HSE run on ferroelectric orthorhombic HfO2, Si(Hf)-V(O) complex, charge -3, spin 1/2, on the O site with 3 Hf at a mean 2.10 Å, about C1 symmetry, nucleus: Hf with 7 O at 2.06 to 2.26 Å, 5.48 Å from the atom with the most spin (remark: hardly checked against measurements for such a metal; the electron may be partly the host's own; the orbital term is left out, and may be large; the isotropic part lacks core polarization) finished: ¹⁷⁷Hf principal hyperfine coupling constant (smallest in magnitude) = 19.2 MHz, ¹⁷⁷Hf principal hyperfine coupling constant (middle by magnitude) = 19.9 MHz, largest-magnitude principal value of the ¹⁷⁷Hf hyperfine tensor = 21.6 MHz